Computed values

CH3CH(ads) → CH3(ads) + CH(ads) on RhSi(011) with Si termination, MnP structure type, axes b < a < c by RPBE//rev-vdW-DF2 (remark: not checked against measurements) → reaction energy relative to isolated adsorbed species, without coadsorbate interactions 0.30 eV
surface reaction Ru(cyclo[CCHCHCHCH])(CH3)(CO)2_ads → Ru(CH3)(CO)2_ads + cyclo[CCHCHCHCH]_ads on Ru(0001) by r2SCAN+rVV10//rev-vdW-DF2 (remark: this method puts whole depositions too far uphill) → reaction energy relative to isolated adsorbed species, without coadsorbate interactions 0.82 eV
reaction Ni(CH2CHCH2)2* + H* → Ni(CH2CHCH2)* + CH3CHCH2* on the Ni/Si-terminated NiSi(111) surface by RPBE//rev-vdW-DF2 (remark: this method puts whole depositions too far uphill) → reaction energy relative to isolated adsorbed species, without coadsorbate interactions -1.13 eV
amorphous HfO2 with 6.7 OH per nm², reaction O-H* + HfCp(NMe2)3 → O-Hf(C5H5)(NMe2)2* + HNMe2 (HfCp(NMe2)3 = (cyclopentadienyl)tris(dimethylamido)hafnium) at a full inhibitor layer of bis(dimethylamino)dimethylsilane (bound by SiMe2(NMe2)2 + H* → SiC4H12N* + C2H7N; 1.7 per nm²), less one molecule per cell,, 1.19 nm² cell by HSE06-D3(BJ)//r2SCAN+rVV10 (remark: not checked against measurements; one patch of a glass that a learned potential made) → final-state energy with products adsorbed, relative to reactants at infinite separation -1.64 eV, reaction energy between isolated reactants and isolated products -1.38 eV
reaction AlH(N(CH3)2)2* → AlH(N(CH3)2)* + N(CH3)2* on Al-terminated RuAl(100) by rev-vdW-DF2 (remark: this method puts whole depositions too far uphill) → reaction energy relative to isolated adsorbed species, without coadsorbate interactions 0.87 eV
CH2CHCH2* + O* -> CH2CHCH* + OH* on Ir (111) by optB88-vdW//rev-vdW-DF2 (remark: not checked against measurements) → reaction energy relative to isolated adsorbed species, without coadsorbate interactions 0.23 eV
the reaction Al(CH3CH(CH2)CH3)2(iPr-amd)* → Al(CH3CH(CH2)CH3)2* + iPr-amd* on Al/Co-terminated CoAl(110), iPr-amd: N,N'-diisopropylacetamidinate by optB88-vdW//rev-vdW-DF2 (remark: this method puts whole depositions too far uphill) → reaction energy relative to isolated adsorbed species, without coadsorbate interactions -0.74 eV
amorphous Si2N2O terminated with 1.7 NH2, 3.4 OH and 3.4 NH groups per nm², etch step (*NH)2(*O)Si(OH) + HF(g) → (*NH)2(*O)SiF + H2O(g) (HF replacing OH), cleavage of the 1.62 Å bond of the Si initially coordinated by O at 1.62 and 1.66 Å and N at 1.70 and 1.73 Å, cell area 1.18 nm² by HSE06-D3(BJ)//r2SCAN+rVV10 (remark: not checked against measurements; its edge-sharing tetrahedra may be unusually reactive; one patch of a glass that a learned potential made; one site of one small amorphous model; the surface is metastable, as it has a lower form) → ΔE_rxn with reactants and products at infinite separation -0.24 eV, ΔE_rxn from isolated reactants to adsorbed products (before desorption) -0.65 eV, desorption energy of the gas-phase product 0.41 eV
reaction Ti(N(CH3)2)3(Cp)* + H* → Ti(N(CH3)2)2(Cp)* + HN(CH3)2* on Al-terminated Al3Ti(110) by RPBE//rev-vdW-DF2 (remark: this method puts whole depositions too far uphill) → reaction energy relative to isolated adsorbed species, without coadsorbate interactions -1.16 eV
decomposition of adsorbed Si3H8 to adsorbed SiH3SiH2SiH2 and adsorbed H on silicon-terminated C54 TiSi2(111) with 10.3 preadsorbed chlorine atoms per square nanometer, 1.36 nm² of surface per periodic cell by rev-vdW-DF2 (remark: not checked against measurements; the surface itself rearranges; the layer rearranges into a lower form than its reference; an adsorbed state may be short-lived; it may split as it lands; the layer has a lower arrangement that the search missed; may include a further rebuilding of the surface) → reaction energy relative to isolated adsorbed species, without coadsorbate interactions 0.22 eV
surface reaction SiI(ads) → I(ads) + Si(ads) on Si-terminated t-WSi2(112), t = tetragonal by optB88-vdW//rev-vdW-DF2 (remark: not checked against measurements) → reaction energy relative to isolated adsorbed species, without coadsorbate interactions -0.46 eV
CH3NC* + O* -> CH2NC* + OH* on Mo (111) by RPBE//rev-vdW-DF2 (remark: not checked against measurements) → reaction energy relative to isolated adsorbed species, without coadsorbate interactions 0.46 eV
*SiHI → *SiH + *I over Cu(111) by rev-vdW-DF2 (remark: not checked against measurements) → reaction energy relative to isolated adsorbed species, without coadsorbate interactions -0.42 eV
the reaction cyclo[CH(SiCl3)CHCHCHCH]* → (Cp)* + SiCl3* on Si-terminated NiSi2(111) by rev-vdW-DF2 (remark: not checked against measurements) → reaction energy relative to isolated adsorbed species, without coadsorbate interactions -0.08 eV
otherwise adsorbate-free Si(001)-2×1 at +3.0% in-plane strain, reaction SiH2* → SiH* + H* (decomposition of an adsorbed fragment; the group's H moves to a surface Si atom that is two bonds from its site) bridging the two atoms of one dimer (Si and Si), cell cross-section 2.51 nm² parallel to the surface by HSE06-D3(BJ)//r2SCAN+rVV10 (remark: not checked against measurements; a bare dimer is flat rather than buckled in some state; on this stretched face a flat dimer may be lower; the path was followed in a higher electronic state) → reaction energy ΔE 0.15 eV
reaction Ni(acac)2* → Ni(CH3C(O)CC(CH3)O)(acac)* + H* on Al/Ni-terminated NiAl(110), acac: acetylacetonate by optB88-vdW//rev-vdW-DF2 (remark: this method puts whole depositions too far uphill) → reaction energy relative to isolated adsorbed species, without coadsorbate interactions -0.75 eV
amorphous Ta2O5 with 4.7 OH/nm², reaction O-H* + Hf(OiPr)4 → O-Hf(OiPr)3* + iPrOH (Hf(OiPr)4 = tetraisopropoxohafnium), cell footprint 1.27 nm² by ωB97M-V//r2SCAN+rVV10 (remark: not checked against measurements; one patch of a glass that a learned potential made; the path is probably at a poor site; the slab has a lower form) → final-state energy with products adsorbed, relative to reactants at infinite separation -2.18 eV, reaction energy between isolated reactants and isolated products -1.56 eV, energy of the separated products relative to the separated reactants, with surface annealing -2.32 eV, desorption energy of the gaseous by-product 0.63 eV
the reaction SiFI* → SiI* + F* on Co/Si-terminated CoSi(100) by r2SCAN+rVV10//rev-vdW-DF2 (remark: not checked against measurements; the slab's lower magnetic state isn't used) → reaction energy relative to isolated adsorbed species, without coadsorbate interactions 0.22 eV
otherwise clean Si(001)-(2×1) with one subsurface Ge atom directly below the reaction site, reaction H* + H* → H2(g) (recombinative desorption) at the two atoms of one dimer (Si-H and Si-H), cell cross-section 2.36 nm² parallel to the surface by RPBE//r2SCAN+rVV10 (remark: not checked against measurements) → ΔE to the non-interacting products (reaction energy) 1.65 eV, reaction energy to the adsorbed products, before desorption 1.68 eV, desorption energy of the gaseous product -0.02 eV
reaction Mo(OH)* → Mo* + OH* on Si-terminated hexagonal MoSi2(10-11) by optB88-vdW//rev-vdW-DF2 (remark: this method puts whole depositions too far uphill) → reaction energy relative to isolated adsorbed species, without coadsorbate interactions 0.27 eV
CH2-bridged OSG (SiCOH) with CH2 at 25% of the bridging sites (modeled as Si32C16O48H32), reaction Si-O + H2O → Si-OH + H-O of one molecule with one Si-O bond, attack at the Si of one SiO4 unit, 1.63 Å bond taken as typical, leaving O shared by 2 Si with a bridging angle of 144° by rev-vdW-DF2 on r2SCAN+rVV10 geometries (remark: the same calculation in r2SCAN+rVV10 missed its lab check on reaction energies; the glass is a bond-switching model) → ΔE_rxn (vs. free molecule + empty glass, negative = favourable) 0.69 eV
the reaction RuCl2(CO)3* → RuCl2(CO)2* + CO* on Ru/Si-terminated CsCl-type RuSi(110) by rev-vdW-DF2 (remark: this method puts whole depositions too far uphill) → reaction energy relative to isolated adsorbed species, without coadsorbate interactions -0.83 eV
reaction Al(CH3)* → Al* + CH3* on Al-terminated θ-CuAl2(001) by rev-vdW-DF2 (remark: this method puts whole depositions too far uphill) → reaction energy relative to isolated adsorbed species, without coadsorbate interactions -0.18 eV
amorphous phase of HfAl2O5, reaction Hf-O + H2O → Hf-OH + H-O of one molecule with one Hf-O bond, one typical site: 2.23 Å bond, attacked Hf with 5 O neighbors, leaving O with 1 Al and 2 Hf neighbors, angles to the bond 100° and 140° by r2SCAN on r2SCAN+rVV10 geometries (remark: the same calculation in r2SCAN+rVV10 missed its lab check on reaction energies; a learned potential made the glass; other bonds change too; the search is unsure in glasses with a metal; the molecule falls apart with no barrier) → ΔE_rxn (vs. free molecule + empty glass, negative = favourable) 0.42 eV